DFT results

| Compound | Symmetry | System | experimental value | Functional | Static dielectric constant κ |
|---|---|---|---|---|---|
| SrCa₂F₆ | No. 139 | biaxially strained by +1% in the (001) plane | - | PBE | 9 |
| baddeleyite TiO₂ | - | - | TiO2 (rutile, P42/mnm): static permittivity 173 (single crystal, along the principal crystal axis) | PBEsol | 28 |
| low quartz (SiO₂) | - | biaxially strained by +2% in the (0001) plane | unstrained SiO2 (quartz, P3121): static permittivity 4.5 (at 1.8 GHz) | r2SCAN+D3(BJ)-ATM | 4 |
| zinc-blende BeSe | F-43m | -3.6% uniaxial strain along [111] | - | PBE+D3(BJ) | 8 |
| ordered Ge₀.₅Si₀.₅O₂ | No. 65 | uniaxial strain ∥ [010]: +2% | - | PBE | 16 |
| NaYbSe₂ | No. 166 | - | - | PBEsol | 14 |
| LaAlO₃ | No. 140 | - | LaAlO3 (phase not stated): static permittivity 25 (at microwave frequencies) | PBEsol | 27 |
| Tl₃NbSe₄ | No. 217 | - | - | PBE | 22 |
| rock-salt BaSe | - | - | static permittivity 10.7 | r2SCAN | 12 |
| elpasolite Cs₂NaLuCl₆ | No. 225 | - | - | PBEsol | 9 |
| ordered Mg₀.₂₅Zn₀.₇₅S | No. 156 | -3.6% uniaxial deformation along [0001], cell otherwise fixed | - | PBEsol | 8 |
| β-CsCl | - | uniaxial strain ∥ [111]: -0.5% | unstrained CsCl (Pm-3m): static permittivity 7.2 (table mostly at 300 K) | PBEsol | 6 |